We ran r2SCAN + one-dimensional multiphonon theory with HSE06 coupling on a Ta dopant on an Al site in alpha-Al2O3 (spin-polarized, total moment 1 μB at charge state +1 and 2 μB at charge state 0) (remark: from an extrapolated curve; other routes probably dominate; depends on where the coupling is taken; such values missed their lab check badly, and real capture can be far faster) and found that its direct non-radiative multiphonon capture cross-section for electrons at 300 K, defect initially in charge state +1 is 5.8e-17 cm².
We ran HSE06 + one-dimensional multiphonon theory on a Sc dopant on a Si site next to a C vacancy defect in 4H-SiC (hk pair with h on the C sublattice and k on the Si sublattice, net magnetic moment 1 μB when the charge is 0 and 0 μB when it is -1) (remark: the spin is unsure; such values missed their lab check badly, and real capture can be far faster) and found that its direct non-radiative multiphonon capture cross-section for electrons at 300 K, defect initially in charge state 0 is 4.9e-17 cm², its direct non-radiative multiphonon capture cross-section for electrons at 150 K, defect initially in charge state 0 is 4e-17 cm², its direct non-radiative multiphonon capture cross-section for electrons at 450 K, defect initially in charge state 0 is 7.8e-17 cm², its C_n (300 K, direct multiphonon capture, defect charge q = 0 before capture) is 9.6e-10 cm³/s and its local Arrhenius activation energy of the electron-capture cross-section σ_n at about 300 K, trap charge 0 before capture is 0.02 eV.